First-principles data

Task: estimate the LAK on r2SCAN geometries result for an O atom (bonded to 2 Ga and 1 Zn; 3.16 Å from the defect) at an O vacancy (charge +2; the missing O was bonded to 1 Ga and 2 Zn; nearest metals Zn at 2.6 Å, Zn at 2.8 Å, Zn at 2.9 Å, Ga at 2.9 Å and Ga at 3.5 Å) in amorphous InGaZnO4 (remark: such values missed their lab check; a learned potential made the glass).
Answer: ¹⁷O NMR quadrupolar coupling parameter C_Q 5.58 MHz

Q: What does r²SCAN give for an O atom (bonded to 3 In and 1 Ga; 3.24 Å from the defect) at interstitial H (charge -1; as a hydroxyl; nearest metals In at 2.7 Å, In at 2.7 Å, In at 2.7 Å, In at 2.8 Å and In at 2.9 Å) in amorphous indium gallium oxide with an atomic In:Ga ratio of 3:1 (remark: such values missed their lab check; a learned potential made the glass; it may ionize in a larger cell; metals trap two of the electrons, and in HSE06 such forms are almost never as stable as charge +1)?
A: The ¹⁷O NMR quadrupolar coupling parameter C_Q is 2.17 MHz and the electric field gradient asymmetry parameter is 0.81.